With LAK on r2SCAN geometries, we obtain for heavily silicon-doped GaAs (F-43m, 1.4×10²¹ dopant atoms/cm³ on 6.25% of the gallium sites) (periodically repeated neutral dopants, lattice constants fixed at the undoped r2SCAN values, no SOC) (remark: not checked against measurements) an εF − εc for rigid undoped-host bands at matched electron concentration of 0.701 eV and a density of states at EF with the host bands unperturbed and EF shifted to give the same electron concentration of 8.1e+21 per eV per cm³. Calculations on the aqueous oxidation of the Si-Si bond of SiF-Si across the dimer of a nine-atom cage cut from Si(100) and capped with H (a cluster model of silicon) by H2O2 (3 additional explicit water molecules, 1 M etchant, stepwise oxidation) with ωB97M-V/C-PCM//B3LYP-D4 (remark: this method missed its lab check) yield a Gibbs energy change ΔG for forming the prereaction complex from the separated reactants at 25 °C of 33.7 kJ mol⁻¹, a free energy ΔG of the reaction intermediate referenced to infinitely separated reactants (adduct, 25 °C) of 82.4 kJ mol⁻¹, a ΔG(TS2) vs. separated reactants (Si–O forming, Si–Si and O–O breaking, 2 H transfers, 25 °C) of 96.9 kJ mol⁻¹ and a Gibbs energy ΔG of the post-reactive complex relative to the reactants at infinite separation (25 °C) of -482.0 kJ mol⁻¹. Calculations on hexagonal wurtzite Al0.67Sc0.33N with 8.33% anion-site P doping (fully relaxed, single Al32Sc16P4N44 SQS, single domain) with DFT (PBEsol) (remark: not checked against measurements) yield a second-order elastic constant C11 of 274 GPa, a second-order elastic constant C12 of 142 GPa, a second-order elastic constant C13 of 112 GPa, a second-order elastic constant C33 of 218 GPa and a second-order elastic constant C44 of 82 GPa. With optB88-vdW//rev-vdW-DF2, we obtain for BBB adsorbed on Mo(321) (remark: the same calculation in rev-vdW-DF2 missed its lab check) a ΔEf [BH3(g)/H2(g) reference] of -4.28 eV. With HSE06//r2SCAN+rVV10, we obtain for the reaction S(surface) + 1/2 Cl2(g) → Cl(surface) + 1/2 S2(g) on Cl-doped monolayer MoS2, Cl substituting for S at 11.5 nm⁻² (1.40 nm² surface cell) (remark: not checked against measurements) a coverage-averaged reaction energy, 0 → this coverage of 1.04 eV. Calculations on Mn migration by the interstitial mechanism in Mo2N [I41/amd] with PBEsol on r2SCAN geometries yield a magnetic moment of Mn at the transition state of 0.0 μB. With scalar-relativistic LDA, we obtain for an isolated pair of neutral Ag atoms (lowest electronic state found, relative to the separate atoms) (remark: not checked against measurements) a pair potential V(r) at r = 0.35 Å of 8587.1 eV, a pair potential V(r) at r = 0.4 Å of 5896.9 eV, a pair potential V(r) at r = 0.45 Å of 4237.8 eV, a pair potential V(r) at r = 0.5 Å of 3142.5 eV, a pair potential V(r) at r = 0.6 Å of 1789.8 eV and a pair potential V(r) at r = 0.7 Å of 1018.2 eV. With r2SCAN+rVV10, we obtain for Ti/AlN(10-10) (single adatom, bare surface) (remark: this method missed its lab check on metal adatoms; one such structure, met by chance) an adsorption energy relative to the gas-phase atom after incorporation into or restructuring of the surface of -4.131 eV. Calculations on a Ga atom (bonded to 6 O; to 5 O without the defect; 3.92 Å from the defect) at interstitial H (charge -1; as H on metal; nearest metals Ga at 1.7 Å, Zn at 1.7 Å, Ga at 3.0 Å, In at 3.3 Å and Ga at 3.4 Å) in amorphous InGaZnO4 with r2SCAN meta-GGA (remark: such values missed their lab check; a learned potential made the glass; the structure isn't a minimum in HSE06; usually not the lowest form at this charge) yield a gallium-71 quadrupolar coupling C_Q of -17.8 MHz and a ηQ of 0.89. With r2SCAN meta-GGA, we obtain for an H atom (neighbours Zn at 1.68 Å (which has 4 O), Zn at 1.99 Å (4 O); nearest O at 2.35 and 2.55 Å) at interstitial H (charge 0; as H on metal; nearest metals Zn at 1.7 Å, Zn at 2.0 Å, Zn at 2.5 Å, In at 2.6 Å and Zn at 3.0 Å) in non-crystalline In–Ga–Zn oxide with [In]:[Ga]:[Zn] = 5:1:6 (remark: a learned potential made the glass; the structure isn't a minimum in HSE06; this form is never the stable one in HSE06) an isotropic part of the ¹H hyperfine tensor of 618 MHz, a ¹H A-tensor principal value (smallest by absolute value) of 616 MHz, a middle eigenvalue of the ¹H hyperfine matrix (ordered by magnitude) of 618 MHz and a ¹H hyperfine coupling tensor principal component (largest in magnitude) of 619 MHz. Calculations on MoOF4 + CH3OH → MoO(CH3O)F3 + HF (gas-phase protonolysis) with r2SCAN-D4//ωB97X-D3(BJ) (remark: the same calculation in ωB97M-V missed its lab check on activation energies) yield a 298 K activation enthalpy for the singlet channel measured from the separated-reactant asymptote of -5.1 kJ mol⁻¹. Calculations on substitutional molybdenum on an tungsten site in a-WSi2 (mean across local environments, one per site) with r2SCAN meta-GGA (remark: a learned potential made the glass) yield an electrons lost by Mo according to Bader charge analysis of 0.24 e, a Bader volume of Mo of 14.7 Å^3, a magnetic moment of Mo of 0.0 μB and a first-neighbour distance of the Mo atom of 2.46 Å. With RPBE on rescaled r2SCAN geometries, we obtain for a self-supporting film (orientation (110), thickness 0.63 nm) of AlRu [Pm-3m] (3 layers of atoms, upper face decorated with ordered nitrogen adatoms at an areal density of 7.9 nm⁻²) a density of states at the Fermi energy per conductor atom of 0.718 states/(eV atom). With r2SCAN ΔSCF on r2SCAN+rVV10 geometries, we obtain for a Zn atom (in C2H5Zn; bonded to C, and to 3 Cu of the surface) of reacted ZnEt2 (split into C2H5Zn (on Cu) and C2H5 (on Cu)) on bare Cu(111) slab (adsorbed at an areal density of 0.67/nm²) (remark: not checked against measurements; other products may be lower) a core-level Zn 2p3/2 binding-energy shift (relative to Zn bonded to 2 C in gaseous ZnEt2, after adding the adsorbate-free surface's work function) of -2.31 eV, an initial-state part of the Zn 2p3/2 shift (relative to Zn bonded to 2 C in gaseous ZnEt2, after adding the adsorbate-free surface's work function) of 0.73 eV and a final-state (screening) part of the Zn 2p3/2 shift (relative to Zn bonded to 2 C in gaseous ZnEt2, after adding the adsorbate-free surface's work function) of -3.04 eV. With r2SCAN+rVV10, we obtain for monoclinic (P21/c) ZrO2 with La on 3.12% of the cation sites, Al on 3.12% of the cation sites and compensating vacancies on 1.56% of the O sites (stress-free, one quasi-random Zr30LaAlO63 cell) (remark: not checked against measurements) a shortest edge length of the pseudo-cubic unit cell of 5.137 Å, an intermediate pseudo-cubic cell parameter of 5.209 Å and a pseudocubic long-axis length of 5.317 Å. With transition-state theory with Eckart tunneling on r2SCAN-D4//ωB97X-D3(BJ), we obtain for MoO2F2 + HI → MoO2FI + HF (gas-phase protonolysis) (remark: the same calculation in ωB97M-V missed its lab check on rates) a log10 of the high-pressure-limit rate constant (cm³ molecule⁻¹ s⁻¹) at 100 °C of -19.0, a log10 of the high-pressure-limit rate constant (cm³ molecule⁻¹ s⁻¹) at 200 °C of -17.8, a log10 of the high-pressure-limit rate constant (cm³ molecule⁻¹ s⁻¹) at 300 °C of -17.0 and a log10 of the high-pressure-limit rate constant (cm³ molecule⁻¹ s⁻¹) at 400 °C of -16.4. Calculations on the band of the bend of OH bonded to Si (mixed with the rock of NH2 bonded to Si; the 3rd highest in wavenumber of 3 such; one mode per cell) on amorphous Si2N2O surface terminated with 1.7 NH2, 3.4 OH and 3.4 NH groups per nm² (cell area 1.2 nm²) with rev-vdW-DF2 (remark: such values missed their lab check in r2SCAN+rVV10; one small patch, and a learned potential made the glass) yield a harm. freq. of 831 cm-1. Calculations on the removal of one surface atom as H2O(g) on rearranged fluorinated β-Ga2O3(010) surface (terminal and bridging F) at an adsorbed HF coverage of 4.4 nm⁻² (1.37 nm² surface cell) with rev-vdW-DF2//r2SCAN+rVV10 (remark: not checked against measurements; a rebuilt layer, which a real surface needn't reach; an upper bound) yield a ΔE_removal at the most favorable site found, with any ligands drawn from the surface of 1.59 eV. Calculations on the Sc_Li defect at the (11-20) 180° domain wall in R3c LiNbO3 (Y wall, q = +2, defect at rhombohedral fractional coordinates (0.25, 0.25, 0.25) of the non-polar parent, wall area per defect 82 Å²) with r2SCAN+rVV10 (remark: not checked against measurements) yield an Eb of the pristine domain wall (same wall area) of 0.212 eV. Calculations on the second transition state (TS2) in the mechanism by which HF cleaves the Si–Ge bond of SiHF2-GeH3 (a cluster representing SiGe) in water (3 further explicit waters, etchant at 1 mol/L, associative path; at this point: Si-Ge breaks) with ωB97M-V/SMD//B3LYP-D4 yield a Wiberg index of the scissile Si–Ge bond to the leaving group of 0.31, an intrinsic atomic orbital partial charge on the central silicon atom of 1.74 e and an IAO partial charge of the leaving germanium atom of -0.29 e. Calculations on one Mn atom on free-standing pristine monolayer 1T-PtSe2 (at the transition state for passing through) with r2SCAN+rVV10 yield an absolute out-of-plane displacement from the sheet mid-plane of 0.13 Å, an electrons lost by Mn according to Bader charge analysis of 1.09 e, a minimum Mn–Se separation of 2.39 Å, a minimum Mn–Pt separation of 2.48 Å and a distortion energy of the sheet of 4.64 eV. With scalar-relativistic MP2, we obtain for the isolated neutral O–Mn diatomic system (most stable electronic state found, E = 0 for the dissociated atoms) (remark: not checked against measurements) a pair potential V(r) at r = 0.125 Å of 9826.6 eV, a pair potential V(r) at r = 0.15 Å of 7142.2 eV, a pair potential V(r) at r = 0.2 Å of 4077.1 eV, a pair potential V(r) at r = 0.25 Å of 2518.1 eV, a pair potential V(r) at r = 0.3 Å of 1664.4 eV and a pair potential V(r) at r = 0.35 Å of 1160.7 eV. Calculations on the point defect v_{Ga} in GaN (most stable geometry for each charge state) with HSE06 hybrid DFT (remark: the spin is unsure; not checked against measurements) yield an Ω_rel for q = +1 with EF at the valence-band maximum of 7.0 Å^3, a relaxation volume (charge state +1, electron reservoir at the CBM) of 13.1 Å^3, a linear strain dependence of the formation energy under in-plane biaxial tension on (001), defect charge +1, Fermi level pinned at the valence band edge of -148 meV/% and a ∂E_form/∂ε for [100] uniaxial loading with free lateral relaxation, tensile strain positive, charge +1, Fermi energy at the VBM of -50 meV/%. With r2SCAN meta-GGA, we obtain for an O atom (bonded to 1 In, 2 Ga and 1 Zn at 1.93 to 2.22 Å) in non-crystalline In–Ga–Zn oxide with [In]:[Ga]:[Zn] = 4:2:3 (non-defective cell, melt-quench realization 1) (remark: such values missed their lab check; a learned potential made the glass) a ¹⁷O C_Q of -2.29 MHz and a ηQ of 0.79. With transition-state theory on ωB97M(2)//PBE0-D3(BJ), we obtain for the gas-phase reaction V(NHtBu)4 → V(NH2)(NHtBu)3 + Me2C=CH2 (remark: not checked against measurements) a decadic logarithm of k∞ in s⁻¹ at a temperature of 200 °C of -19.0, a decadic logarithm of k∞ in s⁻¹ at a temperature of 300 °C of -13.4 and a decadic logarithm of k∞ in s⁻¹ at a temperature of 400 °C of -9.4. Calculations on an In atom (bonded to 5 O; 2.68 Å from the defect) at interstitial H (charge +1; as a hydroxyl; nearest metals Zn at 2.2 Å, Ga at 2.5 Å, In at 2.7 Å, In at 2.7 Å and In at 2.7 Å) in amorphous In-Ga-Zn oxide (In:Ga:Zn = 5:1:3) with r2SCAN meta-GGA (remark: such values missed their lab check, which had only other elements; a learned potential made the glass; the structure isn't a minimum in HSE06) yield a ¹¹⁵In C_Q of 104 MHz and a ηQ of 0.88. With rev-vdW-DF2, we obtain for O interstitial impurity inside a free-standing trigonal-prismatic (2H) MoSe2 monolayer (remark: such values missed their lab check) a (0/1-) thermodynamic transition level above the valence band edge of 1.74 eV, a (0/1-) thermodynamic transition level below the conduction band edge of -0.25 eV and a (0/-1) transition level referenced to vacuum of -3.79 eV. Calculations on the second transition state in the aqueous oxidation of the Si-Ge bond of Si(GeH3)(OH)2-GeH3 (a cluster model of SiGe) by peracetic acid (3 further explicit waters, etchant at 1 mol/L, multistep oxidation; at this point: Ge-O forms, Si-Ge breaks and O-O breaks) with ωB97M-V/SMD//B3LYP-D4 yield a Wiberg index of the scissile Si–Ge bond to the leaving group of 0.75, an intrinsic atomic orbital partial charge on the central silicon atom of 1.31 e and an IAO partial charge of the leaving germanium atom of 0.13 e. Calculations on the initial uptake of HfCl4 after the inhibitor 3-hexyne (100 Pa; a layer with a one-molecule gap in each cell wherever it stays) on Mo native oxide (a-MoO3 model, OH density 4.1 nm⁻²) versus a-SiO2 (OH density 4.1 nm⁻²) (p_precursor = 10 Pa) with transition-state theory on r2SCAN+rVV10 (no better than guessing on published processes) (remark: this method missed its lab check on sticking probabilities; first steps on ideal surfaces, not a film's selectivity; one patch of a glass that a learned potential made; the slab has a lower form; this approach missed its lab check on selectivity; uptake on oxidised Mo is rough) yield a log10 of the uptake rate on oxidised Mo over that on SiO2 at 150 °C of 0.0, a log10 of the uptake rate on oxidised Mo over that on SiO2 at 250 °C of -1.1 and a log10 of the uptake rate on oxidised Mo over that on SiO2 at 350 °C of -1.1. Calculations on a gain peak (mostly the antisymmetric deformation of CH3 bonded to O) in the infrared difference spectrum (after less before, reacting groups only, field normal to the surface, 20 cm-1 line width) of the step O-H* + Hf(OMe)4 → O-Hf(OMe)3* + MeOH on α-cristobalite SiO2(101) with 4.9 single silanols per nm² (1.6 nm² cell) with r2SCAN+rVV10 (remark: not checked against measurements; the product may have lower forms) yield an increase in infrared intensity per cell (equivalent single line of the same height) of 8.5 km/mol. Calculations on a C atom (bonded to H, 2 C and Ru; C-C 1.41 to 1.42 Å, C-Ru 2.24 Å; one of 6 alike) of gaseous (benzene)(1,3-cyclohexadiene)ruthenium (Ru(C6H6)(chd)) (isolated, in vacuum) with RPBE ΔSCF on r2SCAN+rVV10 geometries (remark: its lab check passed, but lacked some of these elements) yield a C 1s CEBE (vs. vacuum, calibrated to one measured line) of 290.18 eV and a C 1s XPS peak shift in binding energy, referenced to C with 4 bonded H neighbours in CH4 vapour of -0.66 eV. With HSE06-D3//r2SCAN+rVV10, we obtain for HF adsorbed on the clean α-MoO3(010) surface (non-dissociative adsorption, θ = 0.77 nm⁻²) (remark: not checked against measurements) an adsorption energy (negative if bound) of -0.17 eV.